First-principles data

formula & space group & method & bulk modulus K [GPa] & experimental value \\
\hline
NbKSe$_{2}$ & Cm, No. 8 & r2SCAN+rVV10 & 56 & - \\
Cs$_{4}$LiMgFe$_{2}$C$_{12}$N$_{12}$ & R$\bar{3}$m, No. 166 & r²SCAN & 35 & - \\
Ag2ZnSiS4 & I-4 & r²SCAN & 68 & - \\
LuNiO2 & C2/m & r2SCAN+U & 134 & - \\
Fe$_{22}$Zn$_{7}$O$_{40}$ & P1, No. 1 & r2SCAN+U & 179 & - \\
Nb$_{4}$Sr$_{3}$O$_{12}$ & Im$\bar{3}$, No. 204 & r²SCAN & 185 & - \\
Cs2MgGe4 & F-43m & r²SCAN & 29 & - \\
CrSc$_{2}$S$_{4}$ & I4$_{1}$/amd, No. 141 & r²SCAN & 64 & - \\
Fe8Ti3O18 & P3 & r2SCAN+U & 191 & - \\
ReTi$_{2}$B$_{3}$ & Pnma, No. 62 & r²SCAN & 278 & - \\
Fe$_{9}$(OH)$_{27}$·5H$_{2}$O & P1, No. 1 & r2SCAN+U+rVV10 & 76 & - \\
As$_{2}$Se$_{2}$S & C2/m, No. 12 & r2SCAN+rVV10 & 25 & - \\
Ga$_{2}$In$_{3}$Cu$_{3}$P$_{2}$S$_{6}$ & I$\bar{4}$2m, No. 121 & r2SCAN+rVV10 & 79 & - \\
CrNdO$_{3}$ & Pnma, No. 62 & r2SCAN+U & 193 & - \\
Ga$_{3}$Co$_{2}$ & P$\bar{3}$m1, No. 164 & r²SCAN & 141 & - \\
Fe$_{3}$MoLu$_{2}$ & R$\bar{3}$m, No. 166 & GGA-PBEsol & 142 & - \\
MnTi$_{5}$Sb$_{2}$ & I4/mcm, No. 140 & r²SCAN & 112 & - \\
Ni18GaO38 & R-3 & r²SCAN & 66 & - \\
Ga$_{2}$Co$_{3}$Mn$_{6}$Ti$_{6}$Si & P$\bar{3}$m1, No. 164 & r²SCAN & 118 & - \\
Ca3SeF4 & R-3m & r²SCAN & 73 & - \\
zincblende AlP & F$\bar{4}$3m, No. 216 & r2SCAN+rVV10 & 92 & bulk modulus 95 GPa \\
Sr2CdO2I2 & P21/c & r2SCAN+rVV10 & 48 & - \\
LuFeBC & Pmc21 & r²SCAN & 148 & - \\
Ti2CuZn3 & P63/mmc & r²SCAN & 126 & - \\
Al$_{9}$Fe$_{2}$ & P2$_{1}$/c, No. 14 & r²SCAN & 102 & - \\
NiFe2O4 & Cm & r2SCAN+U & 183 & NiFe2O4 (Fd-3m): bulk modulus 198.2 GPa \\
IrMnTi$_{2}$ & P4/mmm, No. 123 & r²SCAN & 226 & - \\
RuFeMnO$_{6}$ & P312, No. 149 & r2SCAN+U & 198 & - \\
Os$_{6}$MnTc & P$\bar{6}$m2, No. 187 & r²SCAN & 359 & - \\
InZn$_{2}$AgSe$_{4}$ & P3m1, No. 156 & r2SCAN+rVV10 & 68 & - \\
GaMnAs$_{2}$ & I$\bar{4}$2d, No. 122 & r²SCAN & 64 & - \\
Ni$_{3}$CoMo$_{2}$Si$_{3}$ & Pnma, No. 62 & r²SCAN & 221 & - \\